Simulation summary

TaCo2 (space group Fd-3m) by DFT (PBE) -> electronic density of states near the Fermi level (within about 0.2 eV) 1.390 states/eV per atom, spin polarization around the Fermi energy -16.51 %, maximum site-projected spin moment 0.306 Bohr magnetons